Crystal & System & Theory & Remark & Result \\
\hline
initially bare amorphous HfO2, then modified (O replaced by 2 F: 2.5 per nm²) & recoil ejection of HfF from the surface, kick along the outward normal to the group HfF as a whole, which has 2 Hf-O and 2 Hf-F bonds to the surface and whose Hf lies 1.83 Å below the highest atom, 1.19 nm² cell at 0 K & DFT-r2SCAN & not checked against measurements; a learned potential made the glass & ΔE for removal of neutral HfF to infinity (all atoms frozen) 19.51 eV \\
(110) surface of molybdenum, initially bare, with 7.2 chlorine atoms added per square nanometer & recoil ejection of MoCl2 from the surface, kick along the outward normal to the group MoCl2 as a whole with ligands that it shared with its neighbours, which has 10 Mo-Mo and 4 Cl-Mo bonds to the surface and whose Mo lies 1.90 Å below the highest atom, 0.84 nm² cell at 0 K & PBEsol on r²SCAN geometries & the same calculation in r2SCAN missed its lab check on differences between elements' cohesive energies & ΔE for removal of neutral MoCl$_{2}$ to infinity (all atoms frozen) 11.77 eV \\